Calculated properties

Task: estimate the r2SCAN+rVV10 result for a loss peak (mostly the O-H stretch of hydrogen-bonded OH bonded to Ga and In) in the infrared difference spectrum (after less before, reacting groups only, field normal to the surface, 20 cm-1 line width) of the step O-H* + O-AlCl2* → (O)2AlCl* + HCl (earlier: AlCl3 monomer binds at O-H and loses Cl as HCl) on OH-terminated amorphous InGaZnO4 (6.9 OH nm⁻²) (cell covering 1.2 square nanometres) (remark: such values missed their lab check in r2SCAN+rVV10; one small patch, and a learned potential made the glass; other bonds also changed, which the equation doesn't show; the product may have lower forms).
Answer: harmonic frequency ω 3340 cm⁻¹